[r²SCAN] SrPd4Bi (F-43m): Pd–Pd nearest-neighbor distance = 2.73 angstrom, shortest Pd–Bi bond length = 3.22 angstrom, shortest Sr–Pd bond length = 3.22 angstrom
[r²SCAN] triclinic La3Y2In (P-1): volume scaling exponent of the magnetic moment = 3.76, bulk modulus B = 35.8 GPa